crystal & symmetry & theory & remark & enthalpy of formation [eV per atom] \\
\hline
TiZr$_{2}$HfN$_{4}$ & Pmmm, no. 47 & GGA-PBEsol & - & -1.87 \\
TiWSi4 & F222 & GGA-PBEsol & - & -0.54 \\
Mg2Pd3Ga & P-3m1 & HSE & doubtful: it includes the strain energy of another functional's geometry & -0.87 \\
InLu$_{5}$ & P4/mmm, no. 123 & optB88-vdW & - & -0.13 \\
VCr2W3Pt6 & C2/m & PET-OMat-S (machine-learned potential) & - & -0.23 \\
Bi$_{2}$Rh$_{2}$SeS & P2$_{1}$, no. 4 & GGA-PBEsol & - & -0.45 \\
CuPdHf & P4/nmm, no. 129 & TM & - & -0.48 \\
VMo$_{2}$HfC$_{4}$ & I4/mmm, no. 139 & r2SCAN+D3(BJ)-ATM+SOC & doubtful: it includes the strain energy of another functional's geometry & -0.34 \\